Crystal	Symmetry	Case	Functional	Remark	Result
Ca3CoIn3Sn2	P-62m	-	DFT (r2SCAN)	-	lattice parameter a 8.045 Å; unit-cell parameter c 3.945 Å
CaPtF6	R-3	Mg substituting for Ca, 1 in 4	HISS	doubtful: it relaxed to a cell whose proportions differ from the given one's by over 8%	computed largest energy gap near the Fermi level 5.553 eV; computed gap between the highest occupied and lowest unoccupied levels 5.553 eV
Ag$_{4}$ZnIn$_{2}$	C2/m	-	hybrid DFT (HSE06)	doubtful: it includes the strain energy of another functional's geometry	enthalpy of formation 0.0 eV/atom
YMnGeO$_{5}$	P-1	In$_{\mathrm{Ge}}$, site fraction 1/4	hybrid DFT (HSE06)	-	computed largest energy gap near the Fermi level 2.551 eV; computed gap between the highest occupied and lowest unoccupied levels 2.551 eV; total magnetic moment per cell 1 μB; largest local spin magnetic moment μ$_{spin}$ 3.447 μB
WAl$_{12}$	Im-3	Ir$_{\mathrm{W}}$, site fraction 1/4	hybrid DFT (HSE06)	doubtful	substitution energy E$_{sub}$ -2.0 eV
Nb$_{2}$Co$_{2}$GaBi	I-42d	neutral V$_{\mathrm{Co}}$, 24-site supercell, all Δμ = 0 relative to the elemental phases	MACE-MPA-0+D3(BJ) (machine-learned potential)	-	formation enthalpy 2.0 eV
YIrO$_{4}$ (001)	P2$_{1}$/c	film thickness 3.6 Å	DFT (r2SCAN)	-	E$_{vac}$ − E$_{VBM}$ 5.2 eV
ScAuIn	P-6m2	(11-20) surface, 7.0 Å film	r2SCAN+SOC	-	computed VBM–CBM gap 0.0 eV
CoPS	P21/c	-	DFT (PBEsol)	doubtful: the gap is so narrow that the bands may be inverted	electron effective mass 1.39 m_e
Sr$_{2}$FeAsO$_{6}$	I4/m	Co$_{\mathrm{Fe}}$, site fraction 1/4	hybrid DFT (HSE06)	not the ground state; doubtful: the run may have ended in a false, metastable or unconverged electronic or spin state	computed largest energy gap near the Fermi level 1.998 eV; computed gap between the highest occupied and lowest unoccupied levels 1.998 eV; total magnetic moment per cell 15 μB
Hf8Zr2C7N	P1	close pair	DFT (r2SCAN)	-	shortest N–N distance 3.238 Å
ZnTa$_{2}$O$_{6}$	Imm2	Cl$_{\mathrm{O}}$ (site 2 of 3), site fraction 1/24	DFT (r2SCAN)	-	lattice parameter a 5.619 Å; b 7.645 Å; unit-cell parameter c 5.123 Å; mean dopant–neighbour distance over the 2 closest atoms 2.481 Å; relative change in volume per atom 1.470 %
ordered CdSe$_{0.8}$Te$_{0.2}$	I-4	-	GAM	-	harmonic mean of the directional hole effective masses 0.182 m_e
Cu$_{3}$Pd$_{3}$Au$_{6}$In$_{4}$	Fmmm	-	PET-OMAD-S (machine-learned potential)	-	G$_{Hill}$ 24.88 GPa; E$_{Hill}$ 70.48 GPa; highest zone-center phonon frequency of the computed cell 189.8 cm-1; VRH Poisson's ratio 0.416; longitudinal acoustic velocity (polycrystalline average) 3.552 km/s; transverse acoustic velocity v$_{T}$ in polycrystalline form 1.344 km/s
RhIrB$_{2}$O$_{6}$	R-3	Pt$_{\mathrm{Ir}}$, site fraction 1/4	MS0	doubtful: it includes the strain energy of another functional's geometry	substitution energy E$_{sub}$ 1.2 eV
In2Se	P63/mmc	(0001) surface, 22.5 Å film	r2SCAN+SOC	-	work function Φ 3.5 eV
ZnP$_{2}$ (100)	Pna2$_{1}$	film thickness 9.2 Å	r2SCAN+D3(BJ)	-	surface formation energy 0.8 J m-2
ordered GaSe$_{0.375}$S$_{0.625}$	Cm	-	LDA (VWN)	-	computed VBM–CBM gap 1.2 eV
SrAcO$_{2}$I	I4mm	-	DFT (PBEsol)	-	enthalpy of formation -2.9 eV/atom
Sr$_{2}$Pd (100)	I4/mcm	film thickness 14.9 Å	HISS	doubtful: it includes the strain energy of another functional's geometry	surface formation energy 0.3 J m-2
NiV$_{2}$S$_{4}$ (010)	C2/m	film thickness 7.9 Å	DFT (PBEsol)	-	DOS near E$_{F}$ (about ±0.2 eV) 0.681 states/eV per atom
IrIn$_{5}$	I4/mcm	neutral B$_{\mathrm{i}}$, supercell of 24 atoms	DFT (PBEsol)	-	DOS near E$_{F}$ (about ±0.4 eV) 0.307 states/eV per atom
UNCl	P4/nmm	-	HSE12	-	largest local spin magnetic moment μ$_{spin}$ 1.582 μB
Ti3WAl2	P4/mmm	Re substituting for W, 1 in 4	DFT-LDA	-	DOS near E$_{F}$ (about ±0.4 eV) 0.751 states/eV per atom
full-Heusler ScPd$_{2}$Sn (110)	-	film thickness 11.5 Å	DFT (r2SCAN)	-	work function Φ 4.0 eV
florenskyite (TiFeP)	-	(001) surface, film thickness 10.1 Å	DFT (PBEsol)	-	DOS near E$_{F}$ (about ±0.2 eV) 0.788 states/eV per atom; spin polarisation of the electronic states near the Fermi level -17.09 %; largest local spin magnetic moment μ$_{spin}$ 1.558 μB
La$_{5}$Pd$_{2}$Au	I4/mcm	neutral V$_{\mathrm{La}}$ (12-fold site), 32-site supercell, all Δμ = 0 relative to the elemental phases	DFT (PBEsol)	-	formation enthalpy 1.4 eV
VPt4S3Se7	Cm	sheet, 1 layer	r2SCAN+D3(BJ)	-	magnetic moment per atom 0.1 μB/atom
YTi2Ni9	R-3m	-	N12	-	V/N 12 A^3/atom
Mg$_{2}$Pd$_{3}$Sn$_{3}$	P6$_{3}$/mcm	Li$_{\mathrm{Mg}}$, site fraction 1/8	DFT (PBEsol)	-	substitution energy E$_{sub}$ -0.2 eV
TaV$_{2}$N (010)	C2/m	film thickness 4.4 Å	DFT (r2SCAN)	-	work function Φ 4.2 eV
RbMnCl$_{2}$Br	I4/mcm	neutral Br$_{\mathrm{Mn}}$, 40-site supercell, all Δμ = 0 relative to the elemental phases	r2SCAN+rVV10	-	formation enthalpy 5.4 eV